DFT results

LaMn4Al8 (I4/mmm), neutral La interstitial, 26-atom cell / DFT-PBEsol (remark: not the ground state) / density of states within about 0.4 eV of the Fermi level 0.729 states/eV per atom / spin polarisation near the Fermi level -11.47 % / net spin moment of the cell 14.39 μB / largest spin moment on one atom 2.066 μB
MgScHfFe (P4mm), neutral Hf interstitial (Hf$_{i}$), 32-atom supercell / DFT-HSE06 (remark: doubtful: a label or description may not fit the structure that was computed) / density of states within about 0.4 eV of the Fermi level 0.503 states/eV per atom
Ba$_{2}$Mg$_{17}$ (R$\bar{3}$m), neutral Ba-site vacancy (VBa), 38-atom supercell / DFT-r2SCAN / density of states within about 0.4 eV of the Fermi level 0.483 states/eV per atom
SrCa$_{2}$Mg$_{9}$ (R$\bar{3}$m) / HISS / density of states within about 0.4 eV of the Fermi level 0.487 states/eV per atom
Ca3PtGa3Sn2 (P31m), neutral Sn-on-Ga antisite, 27-atom cell / DFT-r2SCAN / density of states within about 0.4 eV of the Fermi level 0.272 states/eV per atom
hexagonal TaB$_{2}$, Ti atom occupying a Ta lattice site (TiTa), 1 of 8 replaced / DFT-HSE06 / density of states within about 0.4 eV of the Fermi level 0.262 states/eV per atom
VWCo$_{2}$Ge$_{2}$ (Pmn2$_{1}$) / DFT-HSE06 / density of states within about 0.4 eV of the Fermi level 0.344 states/eV per atom / energy of mixing from VCoGe and WCoGe in the Pnma structure -13.31 meV/atom
Ca$_{2}$ScPt$_{7}$P$_{3}$ (I$\bar{4}$m2), neutral Pt antisite on the P site (PtP) (4-fold site), 26-atom supercell / OFR2 / density of states within about 0.4 eV of the Fermi level 0.397 states/eV per atom
Zr$_{2}$Si (I4/mcm), Cr atom occupying a Si lattice site (CrSi), 1 of 8 replaced / DFT-PBEsol / density of states within about 0.4 eV of the Fermi level 0.824 states/eV per atom
Pd$_{2}$Ni$_{2}$AgIn$_{5}$ (P3m1), neutral In-site vacancy (VIn) (site 4 of 5), 30-atom supercell / DFT-r2SCAN / density of states within about 0.4 eV of the Fermi level 0.435 states/eV per atom
YZrP$_{2}$ (R$\bar{3}$m), neutral Zr interstitial (Zr$_{i}$), 28-atom supercell / DFT (LDA) / density of states within about 0.4 eV of the Fermi level 0.399 states/eV per atom
Ni2Cu2Al3 (R3m), Pd substituting for Ni (site 2 of 2), 12.5% Pd / DFT-PBEsol / density of states within about 0.4 eV of the Fermi level 0.535 states/eV per atom
VWPt6 (P-6m2, No. 187) / SG4 / density of states within about 0.4 eV of the Fermi level 0.865 states/eV per atom
La$_{6}$ZrO$_{12}$ (R$\bar{3}$), neutral La interstitial (La$_{i}$), 38-atom supercell / DFT-PBEsol / density of states within about 0.4 eV of the Fermi level 0.719 states/eV per atom
Pd$_{3}$Ni$_{3}$GeSi$_{2}$ (P31m), Ga atom occupying a Si lattice site (GaSi), 1 of 6 replaced / vdW-DF / density of states within about 0.4 eV of the Fermi level 0.318 states/eV per atom
Zr$_{3}$Pt$_{4}$Si$_{4}$ (C2/m) / DFT-PBEsol (remark: doubtful: it relaxed to a cell whose proportions differ from the given one's by over 8%) / density of states within about 0.4 eV of the Fermi level 0.343 states/eV per atom
Pd$_{3}$AuBi$_{2}$Sb$_{6}$ (R$\bar{3}$) / SCAN / density of states within about 0.4 eV of the Fermi level 0.379 states/eV per atom
Sr$_{2}$CaCu$_{2}$ (P4/mbm), La atom occupying a Ca lattice site (LaCa), 1 of 6 replaced / DFT-HSE06 / density of states within about 0.4 eV of the Fermi level 0.577 states/eV per atom
rocksalt InAs, Ag atom occupying an In lattice site (AgIn), 1 of 16 replaced / DFT-PBEsol / density of states within about 0.4 eV of the Fermi level 0.525 states/eV per atom
Ru$_{3}$CuAl$_{4}$ (Pmmm), Zn atom occupying an Al lattice site (ZnAl) (next to 6 Al and 8 Ru), 1 of 16 replaced / DFT-PBEsol / density of states within about 0.4 eV of the Fermi level 0.384 states/eV per atom
Ni2CuSb (Fm-3m) / DFT-HSE06 / density of states within about 0.4 eV of the Fermi level 0.332 states/eV per atom
Ta$_{2}$Pt$_{2}$Se$_{5}$Te$_{3}$ (P3m1) / rev-vdW-DF2 / density of states within about 0.4 eV of the Fermi level 0.418 states/eV per atom
B2 SmRh / DFT-PBEsol / density of states within about 0.4 eV of the Fermi level 4.313 states/eV per atom / spin polarisation near the Fermi level 87.83 % / shear modulus (Hill average) 14.26 GPa / Young's modulus (Hill average) 40.76 GPa / elastic constant C11 107.3 GPa / elastic constant C12 90.71 GPa
La$_{2}$IrNi$_{4}$Sb$_{3}$ (P$\bar{4}$m2), neutral La-site vacancy (VLa), 30-atom supercell / DFT-PBEsol / density of states within about 0.4 eV of the Fermi level 0.934 states/eV per atom
Ba$_{3}$SbO$_{6}$ (R$\bar{3}$), neutral O interstitial (O$_{i}$), 30-atom supercell / DFT-r2SCAN / density of states within about 0.4 eV of the Fermi level 0.527 states/eV per atom
MoReSn$_{2}$S$_{8}$ (P$\bar{6}$m2), W atom occupying a Mo lattice site (WMo), 1 of 4 replaced / optB88-vdW (remark: doubtful: the cells may differ in a second way, such as a distortion that only some of them made, so their differences needn't come from the stated change) / density of states within about 0.4 eV of the Fermi level 0.218 states/eV per atom
W$_{2}$Ag$_{2}$CuAl$_{3}$ (P4mm), neutral Cu antisite on the W site (CuW) (next to 4 Ag and 8 Al), 32-atom supercell / rMS-RPBEl / density of states within about 0.4 eV of the Fermi level 0.562 states/eV per atom
AgSb$_{3}$Te$_{4}$ (I4/mmm) / DFT-r2SCAN / density of states within about 0.4 eV of the Fermi level 0.447 states/eV per atom
Y$_{2}$RuNiGa$_{4}$ (Amm2), La atom occupying an Y lattice site (LaY) (next to 10 Ga and 3 Ni), 1 of 8 replaced / BEEF-vdW / density of states within about 0.4 eV of the Fermi level 0.620 states/eV per atom
Ru$_{2}$IrCuAl$_{2}$ (P4/mmm), In atom occupying a Ru lattice site (InRu), 1 of 8 replaced / DFT-r2SCAN / density of states within about 0.4 eV of the Fermi level 0.743 states/eV per atom
SrPdIn$_{4}$ (P2$_{1}$/m) / HSE12 / density of states within about 0.4 eV of the Fermi level 0.322 states/eV per atom
Au$_{4}$Al$_{3}$ (I4/mmm) / DFT-HSE06 / density of states within about 0.4 eV of the Fermi level 0.162 states/eV per atom